Q: What does PBEsol give for Be2Zn2TeSe3 (Pm) (+2% biaxial strain in the (100) plane, other dimensions held)?
A: The lowest optical phonon at the zone centre (negative if imaginary) is 53.42 cm⁻¹, the mean electronic relative permittivity is 7.116 and the long-wavelength refractive index (mean over directions) is 2.667.

Q: What does PBEsol give for ordered Mg$_{0.4}$Cd$_{0.6}$Se$_{0.6}$Te$_{0.4}$ (R3m, no. 160) (ε_[0001] = -2.4%, uniaxial)?
A: The lowest optical phonon at the zone centre (negative if imaginary) is 21.36 cm⁻¹.

Task: estimate the SevenNet-0 (machine-learned potential) result for Sn7Se5Te2 (R-3m) (+4.5% shear strain between [11-20] and [0001]).
Answer: lowest optical phonon at the zone centre (negative if imaginary) -41.37 cm⁻¹

Task: estimate the MACE-MPA-0 (machine-learned potential) result for AgCaSrSb (F$\bar{4}$3m, no. 216).
Answer: lowest optical phonon at the zone centre (negative if imaginary) 66.39 cm⁻¹